formula & system & method & remark & result \\
\hline
a free-standing (001) film of 6 cation layers cut from non-polar orthorhombic (Pbcn) HfO2 & indexed on a 4.9 × 5.7 × 5.2 Å cell, bare & HSE06 on r2SCAN+rVV10 geometries & not checked against measurements & surface energy σ (mean of both faces) 1.65 J/m²; energy with respect to the bulk monoclinic (P21/c) phase 544.4 meV per cation; parent bulk phase energy with the monoclinic (P21/c) bulk set to zero 65.5 meV per cation; size of the vacuum-level shift from one face to the other 0.00 eV \\
free-standing ZrO$_2$ slab (parent phase: polar orthorhombic Pca21, orientation: (011), cation layers: 12) & P along c, adsorption of 1 OH⁻ on the P+ surface and 1 H⁺ on the P− surface per 38 Å² & one-shot HSE06 on r2SCAN+rVV10 orbitals and geometries & not checked against measurements & surface energy σ (mean of both faces, relative to the crystal and free H2O at 0 K) 1.05 J/m²; energy with respect to the bulk monoclinic (P21/c) phase and isolated H$_2$O at 0 K 269.7 meV per cation; parent bulk phase energy with the monoclinic (P21/c) bulk set to zero 62.4 meV per cation \\